NaCu2InTiSe4 [P-42m] (on the lattice of Cu2AgInTiSe4) was studied in TPSS (remark: doubtful), where its hole conductivity effective mass (directional harmonic mean) equals 1.550 m0. B-Ta2O5 (+2% biaxial strain in the (100) plane, other dimensions held) was studied in r2SCAN meta-GGA, where its hole conductivity effective mass (directional harmonic mean) equals 4.167 m0, its energy relative to the unstrained structure equals 9.320 meV/atom and its average of the two in-plane principal stresses (tension taken as positive) equals 6.404 GPa. Zn2LuSbO6 [C2/m] was studied in DFT (PBEsol) (remark: doubtful), where its hole conductivity effective mass (directional harmonic mean) equals 1.143 m0. Within mBJ, InAl3BN5 [R3m] is found to have a hole conductivity effective mass (directional harmonic mean) of 0.838 m0. SiO2 [P1] (+2% uniaxial strain along [100], other dimensions held) was studied in GLLB-SC (remark: doubtful), where its hole conductivity effective mass (directional harmonic mean) equals 5.507 m0. Within DFT (PBEsol), the scandium tantalum niobium oxide Sc2TaNbO8 [Pnc2] (+2.4% biaxial strain in the (001) plane) is found to have a hole conductivity effective mass (directional harmonic mean) of 2.108 m0, an energy relative to the unstrained structure of 13.40 meV/atom and an average of the two in-plane principal stresses (tension taken as positive) of 7.938 GPa. Within r2SCAN+rVV10, Sn5Ge3O8 [P4mm] (+0.75% biaxial strain in the (001) plane) is found to have a hole conductivity effective mass (directional harmonic mean) of 3.312 m0, an energy relative to the unstrained structure of 1.020 meV/atom and an average of the two in-plane principal stresses (tension taken as positive) of 1.555 GPa. Within r2SCAN meta-GGA, B6Sb [R-3m] is found to have a hole conductivity effective mass (directional harmonic mean) of 0.496 m0. Within rVV10, C5FeO5 [C2/c] (at 0.5 GPa) (remark: doubtful) is found to have a hole conductivity effective mass (directional harmonic mean) of 5.616 m0. the indium gallium nitride In2GaN3 [Immm] was studied in r2SCAN meta-GGA, where its hole conductivity effective mass (directional harmonic mean) equals 0.663 m0. WSBr4 [P-1] (at 1 GPa) was studied in r2SCAN+D3(BJ) (remark: doubtful), where its hole conductivity effective mass (directional harmonic mean) equals 1.440 m0. Within DFT (PBEsol), the bismuth tungsten oxide Bi2WO6 [C2/m] (-4.5% uniaxial strain along [010], other dimensions held) (remark: doubtful) is found to have a hole conductivity effective mass (directional harmonic mean) of 2.616 m0. Th4N2Sb2SO [C222] was studied in LDA (VWN) (remark: doubtful: the gap is so narrow that the bands may be inverted), where its hole conductivity effective mass (directional harmonic mean) equals 0.237 m0. Within DFT (PBEsol), Rb2SiH6 [Fm-3m] (-2% biaxial strain in the (111) plane) is found to have a hole conductivity effective mass (directional harmonic mean) of 1.182 m0, an energy relative to the unstrained structure of 2.380 meV/atom and an average of the two in-plane principal stresses (tension taken as positive) of -0.871 GPa. Rb2LiAsF6 [Fm-3m] (-2.4% uniaxial strain along [001]) was studied in DFT (PBEsol) (remark: doubtful), where its hole conductivity effective mass (directional harmonic mean) equals 2.343 m0. F [R-3m] (at 4 GPa) was studied in DFT-LDA (remark: doubtful), where its hole conductivity effective mass (directional harmonic mean) equals 3.018 m0.